When ZrNi2Ge3 (I4/mmm, No. 139) is calculated with r²SCAN+SOC, the density of states within about 0.4 eV of the Fermi level is 0.386 states/eV per atom. When Nb2Si3C5 (P3m1, No. 156) is calculated with DFT (r2SCAN), the density of states within about 0.4 eV of the Fermi level is 0.325 states/eV per atom. We ran optB88-vdW on a neutral tellurium antisite on the sulfur site (Te(S)) (site 1 of 3) in Cd4Hg2S5Te (C222, No. 21) (relative to the pure elements, supercell of 24 atoms) (remark: doubtful: it includes the strain energy of another functional's geometry) and found that its formation energy is 1.09 eV. When the neutral gallium vacancy (V(Ga)) (site 2 of 2) in ordered In0.625Ga0.25Al0.125N (P3m1, No. 156) (48 atoms per supercell) is calculated with DFT (PBEsol) (remark: doubtful: the moment doesn't fit the electron count, so bands are partly filled on this k-mesh), the net spin moment of the cell is 2.892 μB and the largest spin moment on one atom is 0.542 μB. We ran r²SCAN+D3(BJ)-ATM on a platinum atom occupying a palladium lattice site (Pt(Pd)) (site 1 of 3) in Sr2Pd4CuSn3 (P-4m2, No. 115) (1 out of 16) and found that its density of states within about 0.4 eV of the Fermi level is 0.486 states/eV per atom. When a gold atom occupying an iridium lattice site (Au(Ir)) in YTiNbIr2 (I-4m2, No. 119) (1 out of 10) is calculated with r²SCAN+SOC (remark: doubtful: it includes the strain energy of another functional's geometry), the substitution energy is 1.30 eV. We ran DFT (PBEsol) on I substituting for Se (site 1 of 3) in La8As3Se5 (R-3m) (1 in 10) and found that its substitution energy is 1.64 eV. When Ti4TaMn(0 1 0) (C2/m, No. 12) (film 8.9 angstroms in thickness) is calculated with DFT (PBEsol), the density of states within about 0.2 eV of the Fermi level is 1.259 states/eV per atom.